Relaxed structures from a DFT study of these cases:
- Ga in place of one Co atom in the top plane of the Co/Si-terminated CoSi2(110) surface
- Ga in place of one Co atom 1.9 Å below the Co/Si-terminated CoSi2(110) surface
- Ga in place of one Co atom 3.8 Å below the Co/Si-terminated CoSi2(110) surface

They can include metastable forms, forms that only their symmetry keeps from distorting, and reference structures, such as a clean host or a free molecule. Many lattices were held, and may come from another functional. Learned potentials proposed many of the starting structures, and made any amorphous part.

A slab (23 Co, 1 Ga and 48 Si atoms), relaxed in rev-vdW-DF2 with the first 24 atoms held:
72
Lattice="9.2596 0 0 -3.0865 8.73 0 0 0 23" pbc="T T F"
Si 0.772 1.091 5.5
Co 3.086 1.091 5.5
Si 5.401 1.091 5.5
Co 0 3.274 5.5
Si 2.315 3.274 5.5
Si 6.945 3.274 5.5
Si -0.772 5.456 5.5
Si 3.858 5.456 5.5
Co 6.173 5.456 5.5
Si 0.772 7.639 5.5
Co 3.086 7.639 5.5
Si 5.402 7.639 5.5
Co 0 0 7.39
Si 2.315 0 7.39
Si 6.945 0 7.39
Si -0.772 2.183 7.39
Si 3.858 2.183 7.39
Co 6.173 2.183 7.39
Si 0.772 4.365 7.39
Co 3.087 4.365 7.39
Si 5.401 4.365 7.39
Si -2.315 6.548 7.39
Co 0 6.548 7.39
Si 2.315 6.548 7.39
Si 0.771 1.09 9.29
Co 3.088 1.091 9.278
Si 5.401 1.097 9.296
Co -0.001 3.275 9.277
Si 2.319 3.279 9.292
Si 6.939 3.273 9.296
Si -0.766 5.458 9.296
Si 3.854 5.451 9.292
Co 6.174 5.455 9.277
Si 0.772 7.633 9.296
Co 3.085 7.639 9.277
Si 5.402 7.64 9.29
Co 0 0 11.179
Si 6.936 0.005 11.162
Si 3.84 2.172 11.193
Co 6.159 2.193 11.191
Si 8.48 2.189 11.162
Si 0.768 4.344 11.193
Co 3.087 4.365 11.192
Si 5.405 4.385 11.192
Si -2.307 6.541 11.162
Co 0.015 6.537 11.191
Si 2.333 6.557 11.192
Si -0.763 8.725 11.162
Si 0.752 1.062 13.1
Co 3.045 1.061 13.057
Si 5.385 1.119 13.101
Co -0.014 3.224 13.057
Si 2.321 3.281 13.119
Si 6.913 3.279 13.101
Si 3.853 5.448 13.119
Si -0.739 5.45 13.101
Co 6.188 5.505 13.057
Si 0.788 7.61 13.101
Co 3.128 7.668 13.057
Si 5.422 7.667 13.1
Si 3.821 2.16 14.98
Co 6.138 2.207 14.978
Si 0.764 4.321 14.98
Co 3.087 4.364 14.981
Si 5.41 4.408 14.98
Co 0.037 6.522 14.979
Si 2.354 6.569 14.98
Si 2.558 0.023 15.062
Si -0.829 2.418 15.062
Si 7.003 6.311 15.062
Si 3.617 8.705 15.062
Ga 0.001 -0.001 15.527

A slab (23 Co, 1 Ga and 48 Si atoms), relaxed in rev-vdW-DF2 with the first 24 atoms held:
72
Lattice="9.2596 0 0 -3.0865 8.73 0 0 0 23" pbc="T T F"
Si 0.772 1.091 5.5
Co 3.086 1.091 5.5
Si 5.401 1.091 5.5
Co 0 3.274 5.5
Si 2.315 3.274 5.5
Si 6.945 3.274 5.5
Si -0.772 5.456 5.5
Si 3.858 5.456 5.5
Co 6.173 5.456 5.5
Si 0.772 7.639 5.5
Co 3.086 7.639 5.5
Si 5.402 7.639 5.5
Co 0 0 7.39
Si 2.315 0 7.39
Si 6.945 0 7.39
Si -0.772 2.183 7.39
Si 3.858 2.183 7.39
Co 6.173 2.183 7.39
Si 0.772 4.365 7.39
Co 3.087 4.365 7.39
Si 5.401 4.365 7.39
Si -2.315 6.548 7.39
Co 0 6.548 7.39
Si 2.315 6.548 7.39
Si 0.769 1.078 9.301
Co 3.087 1.091 9.282
Si 5.405 1.104 9.301
Co 0.003 3.272 9.283
Si 2.326 3.281 9.301
Si 6.949 3.255 9.286
Si -0.753 5.458 9.286
Si 3.84 5.455 9.286
Co 6.173 5.456 9.291
Si 0.761 7.631 9.301
Co 3.084 7.641 9.283
Si 5.397 7.657 9.286
Si 5.371 4.321 11.095
Si -2.284 6.591 11.095
Si 2.327 0.016 11.184
Si 6.925 0.001 11.174
Si -0.751 2.181 11.174
Si 3.847 2.166 11.184
Co 6.176 2.195 11.217
Si 0.78 4.346 11.174
Co 3.098 4.371 11.217
Co -0.011 6.541 11.217
Si 2.307 6.566 11.173
Co 6.171 8.717 11.217
Co 3.087 1.091 13.05
Co 0.004 3.271 13.05
Co 3.084 7.641 13.049
Si 0.781 1.091 13.157
Si 5.393 1.091 13.157
Si 7.002 3.083 13.171
Si 2.318 3.265 13.157
Si 3.66 5.446 13.171
Si -0.573 5.466 13.171
Ga 6.174 5.456 13.205
Si 0.769 7.646 13.157
Si 5.345 7.829 13.17
Si 2.346 0.043 15.015
Co 9.247 0.007 15.031
Si 3.828 2.139 15.015
Co 6.186 2.175 15.031
Co 3.076 4.374 15.031
Co 0.012 6.538 15.031
Si -0.703 2.231 15.061
Si 0.748 4.284 15.061
Si 2.339 6.628 15.061
Si 3.79 8.68 15.061
Si 5.388 4.345 15.333
Si -2.3 6.567 15.333

A slab (23 Co, 1 Ga and 48 Si atoms), relaxed in rev-vdW-DF2 with the first 24 atoms held:
72
Lattice="9.2596 0 0 -3.0865 8.73 0 0 0 23" pbc="T T F"
Si 0.772 1.091 5.5
Co 3.086 1.091 5.5
Si 5.401 1.091 5.5
Co 0 3.274 5.5
Si 2.315 3.274 5.5
Si 6.945 3.274 5.5
Si -0.772 5.456 5.5
Si 3.858 5.456 5.5
Co 6.173 5.456 5.5
Si 0.772 7.639 5.5
Co 3.086 7.639 5.5
Si 5.402 7.639 5.5
Co 0 0 7.39
Si 2.315 0 7.39
Si 6.945 0 7.39
Si -0.772 2.183 7.39
Si 3.858 2.183 7.39
Co 6.173 2.183 7.39
Si 0.772 4.365 7.39
Co 3.087 4.365 7.39
Si 5.401 4.365 7.39
Si -2.315 6.548 7.39
Co 0 6.548 7.39
Si 2.315 6.548 7.39
Si 0.771 1.074 9.291
Co 3.087 1.092 9.273
Si 5.408 1.115 9.3
Co 0.013 3.263 9.294
Si 2.335 3.287 9.299
Si 6.943 3.262 9.281
Si -0.769 5.45 9.266
Si 3.848 5.451 9.281
Co 6.171 5.452 9.328
Si 0.756 7.632 9.291
Co 3.073 7.647 9.294
Si 5.395 7.638 9.266
Si 3.857 2.179 11.142
Si -0.779 8.718 11.138
Si 6.927 0.03 11.165
Si -0.758 2.154 11.163
Co 6.175 2.228 11.214
Si 0.808 4.358 11.164
Co 3.131 4.382 11.213
Si 5.423 4.394 11.241
Co -0.038 6.521 11.183
Si 6.929 6.524 11.232
Si 2.286 6.55 11.164
Co 6.161 8.684 11.182
Co 3.081 1.081 12.978
Co -0.021 3.298 13.03
Co 3.118 7.625 13.034
Si 0.768 1.111 13.068
Si 5.408 1.085 13.106
Si 6.967 3.223 13.119
Si 2.309 3.276 13.105
Si -0.768 5.462 13.089
Si 3.805 5.459 13.119
Si 0.793 7.641 13.068
Si 5.408 7.642 13.089
Ga 5.615 4.662 14.725
Si -2.259 6.625 14.842
Co -0.008 0.022 14.896
Si 6.928 0.04 14.932
Si 3.725 1.992 14.924
Si 0.813 4.356 14.934
Co 0.025 6.545 14.897
Si 2.32 0.004 14.966
Co 6.131 2.204 15.012
Si 8.484 2.186 14.957
Co 3.122 4.33 15.011
Si 2.32 6.537 14.954
Si 4.671 3.332 16.552

A slab (23 Co, 1 Ga and 48 Si atoms), relaxed in rev-vdW-DF2 with the first 24 atoms held:
72
Lattice="9.2596 0 0 -3.0865 8.73 0 0 0 23" pbc="T T F"
Si 0.772 1.091 5.5
Co 3.086 1.091 5.5
Si 5.401 1.091 5.5
Co 0 3.274 5.5
Si 2.315 3.274 5.5
Si 6.945 3.274 5.5
Si -0.772 5.456 5.5
Si 3.858 5.456 5.5
Co 6.173 5.456 5.5
Si 0.772 7.639 5.5
Co 3.086 7.639 5.5
Si 5.402 7.639 5.5
Co 0 0 7.39
Si 2.315 0 7.39
Si 6.945 0 7.39
Si -0.772 2.183 7.39
Si 3.858 2.183 7.39
Co 6.173 2.183 7.39
Si 0.772 4.365 7.39
Co 3.087 4.365 7.39
Si 5.401 4.365 7.39
Si -2.315 6.548 7.39
Co 0 6.548 7.39
Si 2.315 6.548 7.39
Si 0.81 1.146 9.203
Si 5.363 7.583 9.203
Co 3.087 1.092 9.287
Si 5.396 1.115 9.294
Co -0.001 3.275 9.288
Si 2.327 3.292 9.307
Si 6.92 3.269 9.294
Si 3.846 5.439 9.307
Si -0.746 5.461 9.294
Co 6.174 5.455 9.288
Si 0.777 7.616 9.293
Co 3.086 7.639 9.287
Si 2.507 0.003 11.197
Si 3.847 2.188 11.22
Co 6.16 2.191 11.226
Si -0.835 2.365 11.197
Si 0.78 4.357 11.22
Co 3.087 4.366 11.214
Si 5.393 4.374 11.219
Si -2.251 6.367 11.196
Co 0.014 6.54 11.226
Si 2.327 6.544 11.221
Si 3.665 8.728 11.198
Ga 0 0 11.333
Co 3.07 1.077 13.081
Co -0.006 3.253 13.08
Co 6.18 5.479 13.079
Co 3.105 7.653 13.081
Si 5.397 1.116 13.202
Si 2.331 3.293 13.166
Si 6.919 3.272 13.199
Si 3.844 5.437 13.166
Si -0.747 5.46 13.199
Si 0.778 7.614 13.202
Si 0.813 1.146 13.446
Si 5.363 7.585 13.448
Si 0.746 4.314 15.046
Co 3.088 4.364 15.026
Si 5.431 4.42 15.048
Si 2.4 0.037 15.118
Si 3.817 2.136 15.051
Co 6.159 2.195 15.053
Si -0.768 2.269 15.111
Co 0.014 6.537 15.053
Si 6.941 6.459 15.113
Si 2.357 6.594 15.052
Si 3.775 8.694 15.119
Co 0.002 0.001 15.174
